Calculated properties

When GaAl6P7 in Cm (-3% biaxial strain in the (010) plane) is calculated with PBEsol, the volume per atom is 19.6 A^3/atom.

When trigonal InScN2 in P3m1 (uniaxially strained by +1% along [1-100]) is calculated with rev-vdW-DF2, the strain energy is 0.645 meV/atom and the tension-positive uniaxial stress is 1.355 GPa.